Within GGA-PBE, a (10-12) slab of hexagonal Pd2Ba (No. 191) is found to have a work function of 2.9 eV. Within r²SCAN, Pt5SnP (P4/mmm) is found to have a density of 16.80 g/cm³, an energy above competing phases of 19 meV/atom, a cohesive energy of 5.42 eV/atom and a states at Fermi level of 0.33 per eV per atom. Within r²SCAN, trigonal K5NaI6O18 (No. 143) is found to have a computed band gap of 3.3 eV. Within r²SCAN, Zn3(AsO4)2 (R-3m) is found to have a magnetic moment of 0.0 μB/atom. rhombohedral EuBaF4 (No. 166) was studied in r²SCAN (remark: the magnetic order is undecided), where its largest atomic moment equals 6.78 μB, its magnetisation equals 0.75 T and its lead of parallel spins over the best other order equals 0.0 meV per magnetic atom. Within GGA-PBE, tetragonal Hf2MgLiSi2 (No. 115) is found to have a volume of 17 Å³/atom. Within r²SCAN+rVV10, rhombohedral HgSb2F12 (No. 148) is found to have a computed band gap of 3.7 eV. monoclinic ZrMgPbF8 (No. 15) was studied in r²SCAN, where its density equals 6.09 g/cm³, its energy above competing phases equals 50 meV/atom and its cohesive energy equals 5.11 eV/atom. Within VASP (PBE) and PyCCE, NV⁻ in (+1, +1, 0)%-strained diamond with germanium impurities in the cap and back positions and a ¹³C isotope fraction of 0.57% is found to have a nuclear memories per centre of 0.175, a Ramsey time T2* of 4.26 µs and a Hahn-echo time T2 of 1.70 ms. orthorhombic Th3CN2 (No. 71) was studied in r²SCAN, where its volume equals 18 Å³/atom. hexagonal TiB2 was studied in r²SCAN, where its magnetic moment equals 0.0 μB/atom. Au(100)|MgO|NiO|MgO at +0.6% strain was studied in VASP (PBE+U), where its work function equals 3.57 eV, its ordering energy equals 56.1 meV and its work of separation equals 0.401 J/m².